{"compound": "HfTaB4", "space_group": "Immm", "method": "DFT-PBEsol", "mixing energy relative to HfB₂ and TaB₂ in the P6/mmm structure [meV/atom]": -11.12, "VRH Poisson's ratio": 0.180, "longitudinal wave speed cL in a polycrystal [km s⁻¹]": 7.157, "shear sound speed (polycrystalline) [km s⁻¹]": 4.472, "θD from the mean sound velocity [K]": 696.2}